First-principles data

compound; symmetry; case; method; remark; result
HfZrCGe; P-6m2, hexagonal; Zr-site W (WZr), 1 in 8; DFT-r2SCAN; -; density of states within about 0.4 eV of the Fermi level 0.381 states/eV per atom
TaAsO5; P4/n, tetragonal; -; DFT-HSE06; -; volume 12.6 Å³ per atom
CsAgZrF6; P312, trigonal; neutral Ar interstitial (Ar_i), 27-atom cell, from the pure elements; DFT-HSE06; doubtful: it includes the strain energy of another functional's geometry; defect formation energy 0.42 eV
CrPd5P; P4/mmm, tetragonal; neutral vacant P site (VP), 28-atom cell; DFT-PBEsol; -; "density of states within about 0.4 eV of the Fermi level 0.846 states/eV per atom; spin polarisation near the Fermi level 54.98 %; net spin moment of the cell 11.58 μB; largest spin moment on one atom 2.911 μB"
Fe12CoNi3; Pm-3m, cubic; -; DFT-PBEsol; -; "density of states within about 0.4 eV of the Fermi level 1.025 states/eV per atom; spin polarisation near the Fermi level -42.31 %; largest spin moment on one atom 2.611 μB; magnetocrystalline anisotropy (positive for an easy axis) 0.000 meV/atom; magnetocrystalline anisotropy per volume (positive for an easy axis) 0.000 MJ/m³; orbital moment of the most magnetic element 0.045 μB"
Ag2CuInS4(100); I-4, tetragonal; 14.0 Å film; DFT-PBEsol; -; work function 5.29 eV
La3BiO3; C2/m, monoclinic; La-site Hf (HfLa) (site 1 of 3), 1 in 18; DFT-PBEsol; -; "net spin moment of the cell 1 μB; largest spin moment on one atom 0.038 μB"
ScZn2Ga; P4/mmm, tetragonal; neutral vacant Ga site (VGa), 32-atom cell; DFT-PBEsol; -; density of states within about 0.4 eV of the Fermi level 0.557 states/eV per atom
SnBiSe; P3m1, trigonal; neutral B interstitial (B_i), 24-atom cell, from the pure elements; DFT-HSE06; doubtful: it includes the strain energy of another functional's geometry; defect formation energy 2.71 eV
Nb5Mo(110); P4/mmm, tetragonal; 9.2 Å film; DFT-HSE06; doubtful: it includes the strain energy of another functional's geometry; surface energy 2.39 J/m²
Sc3SiN; -; (100)-cut slab, about 9 Å thick (on the ordered crystal's own axes); HSE03+SOC; -; work function 2.45 eV
Mg6Si2N(111); Fm-3m, cubic; 4.9 Å film; DFT-r2SCAN; doubtful; density of states within about 0.2 eV of the Fermi level 0.388 states/eV per atom
aluminum diboride; P6/mmm, hexagonal; Al-site Mn (MnAl), 1 in 24; DFT (LDA); doubtful: it includes the strain energy of another functional's geometry; substitution energy -0.38 eV
La2Pd3AuAs4; P-4m2, tetragonal; neutral Au-on-Pd antisite (AuPd) (4-fold site), 30-atom cell; DFT-r2SCAN; -; density of states within about 0.4 eV of the Fermi level 0.347 states/eV per atom
CrCo2; Cmcm, orthorhombic; -; PET-OMat-S (machine-learned potential); -; bulk modulus 215 GPa
Sc2Ru3Ni; R-3m; Mn substituting for Sc, 1 in 8; DFT-r2SCAN; -; "lattice constant a 5.071 Å; lattice constant c 12.39 Å; mean distance from the doped site to its 16 nearest neighbours 2.976 Å; change in volume per atom -0.897 %"
SrAgBi; P63mc; (11-20) surface, 4.9 Å film; DFT-PBEsol; -; electron affinity 3.32 eV
Mo2CrIr5; Amm2, orthorhombic; neutral vacant Mo site (VMo) (next to 2 Cr, 8 Ir and 2 Mo), 32-atom cell; DFT-r2SCAN; -; "mean outward shift of the defect site's first shell of neighbours -0.022 Å; largest shift of a host atom 0.065 Å"
wolframite InTaO4; P2/c; Si substituting for O (next to 1 In and 2 Ta), 1 in 16; r2SCAN+rVV10; -; substitution energy 8.18 eV
BiSeO3Cl; P212121; neutral O interstitial, 24-atom cell, from the pure elements; DFT-PBEsol; -; defect formation energy 0.45 eV
lithium antimonate(11-20); R-3c, rhombohedral; 10.4 Å film; DFT-HSE06; -; theoretical smallest direct gap 2.860 eV
Sc4Ga3Si; Pmm2, orthorhombic; Si-site Ge (GeSi), 1 in 4; DFT-PBEsol; -; density of states within about 0.4 eV of the Fermi level 0.740 states/eV per atom
MnFe2PtCo2; P2/m, monoclinic; -; DFT-r2SCAN; -; net moment 2.38 μB per atom
Pd6AuSb2; C2/m; -; DFT-HSE06; -; theoretical band gap 0.00 eV